{"formula": "ScGaO3", "sg": "Pm-3m", "xc": "DFT-r2SCAN", "shear modulus [GPa]": 104, "Young's modulus of elasticity [GPa]": 268}
{"formula": "KAgTe", "sg": "P4/nmm", "xc": "r2SCAN+rVV10", "magnetization M [μ_B/atom]": 0.00}
{"formula": "Mg16Co15SnGe16", "sg": "I-42m", "xc": "DFT-PBEsol", "incompressibility [GPa]": 96}
{"formula": "Zn2Ge2SbAs3", "sg": "C2", "case": "(100) surface", "xc": "r2SCAN+rVV10", "surface energy σ [J m-2]": 0.85}
{"formula": "MgP2", "sg": "Pna2_1", "xc": "HSEsol", "average volume per atom [Å^3/atom]": 22.7}
{"formula": "BeGeAsP", "sg": "Cc", "case": "(010) surface", "xc": "r2SCAN+rVV10", "electron affinity E_ea calculated with a semilocal XC functional [eV]": 4.37, "semilocal IP [eV]": 5.30}
{"formula": "WTe3O12", "sg": "P-1", "xc": "DFT-r2SCAN", "heat of formation [eV atom⁻¹]": -1.29}
{"formula": "K6OTe2", "sg": "P-3m1", "xc": "a learned potential, on slabs that it relaxed and DFT didn't", "area-weighted surface energy of the Wulff shape (MLIP-relaxed slabs, no DFT relaxation) [J m-2]": 0.32, "surface area share of the dominant form in the equilibrium morphology (slabs relaxed by ML potential, not DFT) [%]": 30, "flatness of the equilibrium crystal shape from slabs relaxed with a machine-learning potential rather than DFT": 1.36, "elongation of the Wulff polyhedron based on surface slabs relaxed by a machine-learned force field instead of DFT": 1, "Wulff shape sphericity (MLIP-relaxed slabs, no DFT relaxation)": 0.942}
{"formula": "V3GaN(130) surface", "sg": "Cmcm", "xc": "DFT-r2SCAN", "surface energy σ [J m-2]": 1.78}
{"formula": "BaThCd4", "sg": "P6/mmm", "xc": "DFT-r2SCAN", "average volume per atom [Å^3/atom]": 30.1}
{"formula": "ZnIn2SnO6", "sg": "R3", "xc": "r2SCAN, without spin-orbit coupling, over all directions", "electron effective mass m* [m₀]": 0.21}
{"formula": "TlBiO3(10-10) surface", "sg": "R3c", "xc": "band alignment in G0W0 (on r2SCAN's bands)", "ionization energy (G0W0) [eV]": 6.51, "EA (G0W0, most stable surface) [eV]": 4.00}
{"formula": "Ba24CrHf5O36", "sg": "P-1", "xc": "r2SCANh", "remark": "the magnetic order is undecided", "max. atomic moment [μ_B]": 1.72, "net magnetization [T]": 0.02}
{"formula": "VRhP", "sg": "Pnma", "xc": "DFT-r2SCAN", "heat of formation [eV atom⁻¹]": -0.91}
{"formula": "Ba2Pd5Ge4", "sg": "Cmce", "xc": "DFT-r2SCAN", "heat of formation [eV atom⁻¹]": -0.71}
{"formula": "Sm3AlO6", "sg": "R-3", "xc": "DFT-HSE06", "remark": "4f levels left out", "theoretical smallest direct gap [eV]": 5.75}
{"formula": "Fe2Co4GaSi(0001) surface", "sg": "R-3m", "xc": "DFT-r2SCAN", "surface energy σ [J m-2]": 2.65}
{"formula": "RbPbAsO4", "sg": "Pnma", "xc": "DFT-r2SCAN", "incompressibility [GPa]": 26}
{"formula": "YPdCd2", "sg": "Cmcm", "xc": "DFT-r2SCAN", "magnetization M [μ_B/atom]": 0.00}
{"formula": "hematite (iron sesquioxide)", "xc": "DFT-HSE06", "max. atomic moment [μ_B]": 3.93, "net magnetization [T]": 0.00, "ferromagnetic stabilization energy relative to the lowest competing magnetic order [meV per magnetic atom]": -245, "expt.": "ordered moment = 4.9 μB (α, for Fe, 4.2 K), saturation magnetisation = 0.00327 T (hematite (α), weak ferromagnetism)"}
{"formula": "ScHf2Ir3", "sg": "P4/mmm", "xc": "DFT-r2SCAN", "theoretical band-gap energy [eV]": 0.00}
{"formula": "Zr8N5", "sg": "P-4m2", "xc": "DFT-r2SCAN", "surface formation energy of the most favourable termination of the easiest face at the N-rich extreme [J m-2]": 1.62}
{"formula": "ZnSnSbP", "sg": "Cc", "xc": "r2SCAN+rVV10", "heat of formation [eV atom⁻¹]": -0.15}
{"formula": "TbOs2", "sg": "P6_3/mmc", "xc": "DFT-r2SCAN", "heat of formation [eV atom⁻¹]": -0.34}